Calculated properties

The reaction Ru(dmpd)* + H2 → RuH* + Hdmpd on amorphous Si3N4 with 4.3 NH2 and 4.3 NH per nm², carrying the product of N-H* + Ru(dmpd)2 → N-Ru(dmpd)* + Hdmpd (1.16 nm² cell, gas at 10 Pa) was studied in transition-state theory on ωB97M-V//r2SCAN+rVV10 (remark: not checked against measurements; its edge-sharing tetrahedra may be unusually reactive; one patch of a glass that a learned potential made; the precursor's own reaction is doubtful; the slab has a lower form), where its Arrhenius activation energy of desorption of the gaseous product (250 °C) equals 1.87 eV and its log10 of the rate constant of desorption of the gaseous product in s⁻¹ (250 °C) equals 1.9.
Within transition-state theory on optB88-vdW//r2SCAN+rVV10, the reaction Hf(NMe2)4 → C8H23HfN4* + H* (by C-H scission; Hf(NMe2)4 = tetrakis(dimethylamido)hafnium) at a full inhibitor layer of butanethiol (bound by BuSH → C4H9S* + H*; 3.6 per nm²) on bare CoSi2(111), ending in a Si-Co-Si trilayer (1.10 nm² cell, gas at 10 Pa) (remark: not checked against measurements; a product has no bond to the surface, and might desorb; from a constrained structure, not a true saddle; with estimated vibrations) is found to have a log10 of the reverse rate constant in s⁻¹ (250 °C) of 7.8.
Within r2SCAN+rVV10, the reaction O-H* + Y(MeCp)3 → O-Y(MeCp)2* + MeCpH (Y(MeCp)3 = tris(methylcyclopentadienyl)yttrium) at a full inhibitor layer of butanethiol (bound by BuSH + OH* → C4H9S* + H2O; 3.3 per nm²), less one molecule per cell, on amorphous HfO2 with 6.7 OH per nm² (1.19 nm² cell) (remark: an unconfirmed saddle; one patch of a glass that a learned potential made) is found to have a Bader charge of the reacting O atom at the transition state of -1.27 e, a Bader charge of the reacting H atom at the transition state of 0.36 e, a Bader charge of the reacting Y atom at the transition state of 2.03 e and a Bader charge of the reacting C atom at the transition state of -0.22 e.
Within transition-state theory on ωB97M-V//r2SCAN+rVV10, tetrakis(ethylmethylamido)hafnium adsorbed on Si-H-terminated α-cristobalite SiO₂(101) (4.9 groups/nm²) (supercell area 1.63 nm², p_gas = 10 Pa) (remark: not checked against measurements) is found to have a log10 of the equilibrium fractional coverage by the intact molecule, ignoring reactions (250 °C) of -8.2.
Tetrakis(tert-butoxo)hafnium adsorbed on TiN(111), with a full layer of NH in the places of the next N (1.47 nm² cell) was studied in r2SCAN+rVV10, where its shortest distance from the molecule's H to the surface's H equals 2.01 Å and its net Bader charge of the adsorbed molecule equals -0.01 e.
The reaction SiMe2(NMe2)2 → SiMe2(NMe2)* + NMe2* (with one of the surface's OH pulled off it and onto the Si in the product's settled form, so that the unit has no bond to the surface; SiMe2(NMe2)2 = bis(dimethylamino)dimethylsilane) on amorphous Al₂O₃ film surface with an areal OH density of 7.2/nm² (1.11 nm² surface unit cell) was studied in HSE06-D3(BJ)//r2SCAN+rVV10 (remark: r2SCAN+rVV10 missed its lab check on barriers; one patch of a glass that a learned potential made; other bonds change too; the saddle covers only part of the step; the slab has a lower form), where its activation barrier (from the adsorbed state) equals 1.74 eV and its transition-state energy (relative to the separated reactants) equals 0.34 eV.
Within transition-state theory on r2SCAN+rVV10, the reaction Ru(C5H5)(CO)2* + H2 → RuH(C5H5)(CO)2* + H* (with that H on an atom that held the fragment, and then RuC7H6O2 leaves to the gas) on amorphous WO3 with 4.1 OH per nm² (a model of tungsten's native oxide), carrying the product of O-H* + RuCpEt(CO)2 → O-Ru(C5H5)(CO)2* + C2H6 (supercell area 1.46 nm², p_gas = 10 Pa) (remark: not checked against measurements; one patch of a glass that a learned potential made; the precursor's own reaction is doubtful) is found to have a Arrhenius activation energy of the reaction from the adsorbed state (250 °C) of 1.17 eV, a log10 of the prefactor of the reaction from the adsorbed state in s⁻¹ (250 °C) of 12.4, a log10 of the rate constant of the reaction from the adsorbed state in s⁻¹ (250 °C) of 1.1, a log10 of the reverse rate constant in s⁻¹ (250 °C) of 2.4, a Arrhenius activation energy of desorption of the gaseous product (250 °C) of 0.77 eV and a log10 of the prefactor of desorption of the gaseous product in s⁻¹ (250 °C) of 18.0.
Within transition-state theory on rev-vdW-DF2//r2SCAN+rVV10, H2O adsorbed on a full inhibitor layer of butanoic acid (bound by nPrCOOH → C4H7O* + O* + ½ H2; 4.0 per nm²) on pristine W(110) (1.48 nm² surface unit cell) (remark: r2SCAN+rVV10 missed its lab check on layers' densities and losses) is found to have a log10 of the rate constant of molecular desorption in s⁻¹ (150 °C) of 12.9.
Within r2SCAN+rVV10, the reaction HfCp(NMe2)3 → C11H22HfN3* + H* (by C-H scission; HfCp(NMe2)3 = (cyclopentadienyl)tris(dimethylamido)hafnium) on clean WC(0001) (W-terminated) (0.88 nm² surface unit cell) (remark: crowded by its periodic images) is found to have a Bader charge of the reacting W atom at the transition state of 0.85 e, a Bader charge of the reacting C atom at the transition state of 0.16 e and a Bader charge of the reacting H atom at the transition state of -0.17 e.
The reaction Ru(chd)(CO)2* + H2 → Ru(chd)(CO)2(H2) (which leaves the surface) on amorphous MoO3 with 4.1 OH per nm² (a model of molybdenum's native oxide), carrying the product of Ru(chd)(CO)3 → Ru(chd)(CO)2* + CO (supercell area 1.46 nm², p_gas = 10 Pa) was studied in transition-state theory on rev-vdW-DF2//r2SCAN+rVV10 (remark: not checked against measurements; a spin crossing wasn't calculated; its electronic state is in doubt; no saddle was found; one patch of a glass that a learned potential made; the barrier from the intact adsorbed state is unknown; the precursor's own reaction is doubtful), where its log10 of the net rate per site in s⁻¹, ignoring competing reactions (150 °C) equals -6.0, its log10 of the net rate per site in s⁻¹, ignoring competing reactions (250 °C) equals -3.3, its log10 of the net rate per site in s⁻¹, ignoring competing reactions (350 °C) equals -1.5 and its log10 of the net rate per site in s⁻¹, ignoring competing reactions (450 °C) equals -0.3.
The reaction Ru(tmm)(CO)3 → Ru(tmm)(CO)2* + CO (Ru(tmm)(CO)3 = tricarbonyl(trimethylenemethane)ruthenium) on 4H-SiC(0001), with one H on each top Si atom (0.98 nm² cell, gas at 10 Pa) was studied in transition-state theory on optB88-vdW//r2SCAN+rVV10 (remark: r2SCAN+rVV10 missed its lab check on sticking probabilities; on the hexagonally stacked one of this polytype's two terraces), where its Arrhenius activation energy of the reaction from the adsorbed state (250 °C) equals 1.77 eV, its log10 of the rate constant of the reaction from the adsorbed state in s⁻¹ (250 °C) equals -3.0, its log10 of the reverse rate constant in s⁻¹ (250 °C) equals 6.2 and its log10 of the reaction probability per collision (250 °C) equals -16.4.
Within transition-state theory on rev-vdW-DF2//r2SCAN+rVV10, the reaction O-H* + MoO2Br2 → O-MoOBr2(OH)* on disordered RuO2 layer on Ru(0001), with 3.8 OH per nm² (a model of ruthenium's native oxide) (1.57 nm² cell, gas at 10 Pa) (remark: this method missed its lab check on sticking probabilities; a structure isn't fully relaxed; includes a change of the surface's moments; its electronic state is in doubt; one patch of a glass that a learned potential made; other bonds change too; the adsorbed molecule has a nearly broken bond; with estimated vibrations) is found to have a log10 of the rate constant of the reaction from the adsorbed state in s⁻¹ (250 °C) of 6.1.